Simulation summary

Sc(CH3NC(CH3)NCH2) adsorbate on the Al3Sc(111) slab with a terminating layer of Al and Sc | rev-vdW-DF2 | maximum C–N bond distance in the adsorbate: 1.45 Å | intramolecular Sc–C bond length of the adsorbed species: 2.63 Å | intramolecular C–C bond length of the adsorbed species: 1.50 Å
OCHNCHCO adsorbed on Cu(111) | rev-vdW-DF2 | maximum C–N bond distance in the adsorbate: 1.38 Å
Al(Me-amd)(C2H5) adsorption on the Al/Co-terminated (110) surface of CoAl, Me-amd: N,N'-dimethylacetamidinate | rev-vdW-DF2 | maximum C–N bond distance in the adsorbate: 1.47 Å
Mo(CH3C(CH2)(CH3)N)((CH3)3CN) adsorbed on Mo(321) | rev-vdW-DF2 | maximum C–N bond distance in the adsorbate: 1.51 Å
Al(N(CH3)2)2(dmap) adsorbed on Al/Ni-terminated NiAl(110), dmap: 1-dimethylamino-2-propoxide | rev-vdW-DF2 | maximum C–N bond distance in the adsorbate: 1.50 Å | maximum Al–N bond distance in the adsorbate: 1.98 Å
Ni(dmap) adsorbed on Ni(111), dmap: 1-dimethylamino-2-propoxide | rev-vdW-DF2 | maximum C–N bond distance in the adsorbate: 1.49 Å